Computed values

## Sc2BiLuO6 (No. 155)
GGA-PBE results
calculated density: 7.264 g/cm^3
average nearest-neighbour interatomic distance: 2.131 Å
lattice constant a: 5.712 Å
lattice parameter c: 13.83 Å
average Lu-site bond length (3 nearest neighbors): 2.163 Å

## ZnTh2N3 (No. 71)
r²SCAN results
calculated density: 10.60 g/cm^3
average nearest-neighbour interatomic distance: 2.224 Å
lattice constant a: 3.494 Å
cell parameter along the b axis: 3.818 Å
lattice parameter c: 13.42 Å
average Zn-site bond length (4 nearest neighbors): 2.144 Å